When the (110) surface of RuIr (P4/mmm) (9.6 Å film) is calculated with DFT (PBE), the work function is 5.22 eV.
When CuNi3 (Pm-3m) is calculated with PW91 (remark: doubtful: it includes the strain energy of another functional's geometry), the energy of mixing from Cu and Ni in the Fm-3m structure is 35.56 meV/atom.
When the L10 PtCo (101) surface (P4/mmm, #123) (d_slab = 13.1 Å) is calculated with DFT (PBE), the mean distance to the nearest neighbour is 2.586 Å, the distance between the film's outermost nuclei is 10.93 Å and the shortest distance between two atoms is 2.523 Å.
We ran DFT-LDA on the (11-20) surface of TiNbC2 (R-3m) (6.2 Å film) and found that its work function is 4.25 eV.
When HfPtS2Se2 (Pm) is calculated with r²SCAN+D3(BJ), the calculated band gap is 0.81 eV.
We ran r²SCAN+D3(BJ) on a 2D sheet of Pt2HfS6 (P-31m, #162) (2-layer) and found that its mean electron effective mass is 0.98 m_e.
When V_Ge⁰ (site 6 of 15) in ordered Sn0.0625Ge0.9375 (P3m1, #156) (48-atom simulation cell, Sn-rich chemical potentials) is calculated with SevenNet-l3i5 (machine-learned potential), the formation energy is 1.64 eV.
We ran r2SCAN meta-GGA on Sn_Zn in ZnLi3 (Fm-3m, #225) (site fraction 1/8) (remark: doubtful) and found that its lattice constant a is 6.383 Å, its mean distance from the doped site to its 8 nearest neighbours is 2.811 Å and its change in volume per atom is 1.596 %.
When Sb_Se in a sheet of GeSe (biaxial ε∥ = -1%, doping level 1 in 16) is calculated with DFT (PBE) (remark: doubtful), the ionization energy is 5.01 eV.
We ran optB88-vdW on δ-WN (P-6m2) and found that its density of states within about 0.4 eV of the Fermi level is 0.532 states/eV per atom.
When Sb2SSeI2 (Pmc2_1, #26) is calculated with DFT-LDA, the calculated smallest direct gap is 1.317 eV.
We ran r2SCAN meta-GGA on P_O (site 1 of 4) in ordered YTa0.5Nb0.5O4 (C2, #5) (site fraction 1/16) and found that its net spin moment of the cell is 1 μB and its largest spin moment on one atom is 0.391 μB.
We ran DFT-LDA on the Al2B3P5 (010) surface (Cm, #8) (d_slab = 6.8 Å) and found that its electron affinity is 4.92 eV.
We ran HSE06@PBE on V_O⁰ (site 3 of 9) in YLaO3 (P3m1, #156) (cell size N_atoms = 45) and found that its calculated widest gap near the Fermi level is 3.789 eV and its calculated gap between filled and empty levels is 1.404 eV.
When Mg_Ti (site 5 of 5) in Ti7TaSi8 (Pmmm, #47) (site fraction 1/14) is calculated with DFT (PBEsol), the lattice constant a is 3.611 Å, the lattice constant b is 7.586 Å, the lattice constant c is 8.402 Å, the mean distance from the doped site to its 12 nearest neighbours is 2.759 Å and the change in volume per atom is 0.617 %.
We ran DFT (PBE) on ordered Sc0.5Al0.5N (R-3m, #166) and found that its static dielectric constant is 33.7.